the transition state of the gas-phase silylation Ir(acac)3 + SiH4 → Ir(SiH3)(acac)2 + Hacac (singlet path; Hacac: acetylacetone (enol), acac: acetylacetonate) was studied in ωB97X-D3(BJ), where its forming H–O bond length equals 1.39 angstrom and its MBO(H···O) for the bond being formed equals 0.23.
the reactant complex of the gas-phase protolysis Ir(acac)(cod) + (CH3)3CNH2 → Ir((CH3)3CNH)(cod) + Hacac (singlet; Hacac: acetylacetone (enol), acac: acetylacetonate, cod: 1,5-cyclooctadiene) was studied in ωB97X-D3(BJ), where its distance between the H and O atoms that become bonded in the reaction equals 2.50 angstrom and its Mayer bond order of the H–O bond formed in the reaction equals 0.00.
the reactant complex of the gas-phase reaction Mo(MeCp)(CO)(NO) + Si(OH)(CH3)(OSiH3)2 → MoH(OSi(CH3)(OSiH3)2)(MeCp)(CO)(NO) (singlet; second reactant: a molecular model of a silanol beside a methyl; surface modeled: a low-k organosilicate) was studied in ωB97X-D3(BJ), where its length of the H–O bond that is cleaved in the reaction equals 0.97 angstrom, its Mayer bond order of the H–O bond broken in the reaction equals 0.92, its distance between the Mo and H atoms that become bonded in the reaction equals 3.89 angstrom, its Mayer bond order of the Mo–H bond formed in the reaction equals 0.00, its distance between the Mo and O atoms that become bonded in the reaction equals 4.17 angstrom and its Mayer bond order of the Mo–O bond formed in the reaction equals 0.00.